DFT results

non-crystalline InGaZnO₄, 24 In atoms, pristine structure from quench run 4
functional: HSE06 on r²SCAN geometries
remark: such values missed their lab check, which had only other elements; a learned potential made the glass
mean absolute ¹¹⁵In quadrupolar coupling constant C_Q over all sites: 197 MHz
site-averaged magnitude of the ¹¹⁵In NMR quadrupolar coupling C_Q (12 sites with 5 O in the first coordination shell): 224 MHz
site-averaged magnitude of the ¹¹⁵In NMR quadrupolar coupling C_Q (10 sites with 6 O in the first coordination shell): 163 MHz

splitting of BH₂OC(CH₃)(CHC(CH₃)(O))* on Ru(0001) into co-product adsorbates acetylacetonate (acac*) and BH₂*, acac: acetylacetonate
functional: optB88-vdW//rev-vdW-DF2
remark: not checked against measurements
ΔE of reaction with adsorbates at infinite separation: 0.43 eV